Computed values

ferroelectric Pca2_1 Hf<sub>0.5</sub>Zr<sub>0.5</sub>O<sub>2</sub>(001) film sandwiched between Mo(110) electrodes under short-circuit conditions, 8 cation planes thick, ordered alloy, bcc Mo strained to fit the film, abrupt single-domain model, polarization counted from cubic fluorite, with 1/6 O removed for each outermost cation at its top interface, polarized toward the top interface, at the interface that the polarization points away from | r2SCAN+rVV10 (remark: not checked against measurements) | number of contacts from film O to electrode Mo, normalized by interface area: 18.9 per nm² | minimum O(film)–Mo(electrode) interatomic distance d<sub>min</sub>: 2.07 Å | average O(film)–Mo(electrode) contact distance: 2.18 Å | number of contacts from film Zr to electrode Mo, normalized by interface area: 13.9 per nm² | minimum Zr(film)–Mo(electrode) interatomic distance d<sub>min</sub>: 2.94 Å | average Zr(film)–Mo(electrode) contact distance: 3.41 Å
a shorted capacitor of polar (Pca21) HfO2 (001) between Mo(110) electrodes, 4 cation planes thick, bcc Mo strained to fit the film, abrupt single-domain model, polarization counted from cubic fluorite, at the interface that the polarization points toward | r2SCAN+rVV10 (remark: not checked against measurements) | number of contacts from film O to electrode Mo, normalized by interface area: 8.9 per nm² | minimum O(film)–Mo(electrode) interatomic distance d<sub>min</sub>: 2.06 Å | average O(film)–Mo(electrode) contact distance: 2.14 Å | number of contacts from film Hf to electrode Mo, normalized by interface area: 28.0 per nm² | minimum Hf(film)–Mo(electrode) interatomic distance d<sub>min</sub>: 2.82 Å | average Hf(film)–Mo(electrode) contact distance: 3.22 Å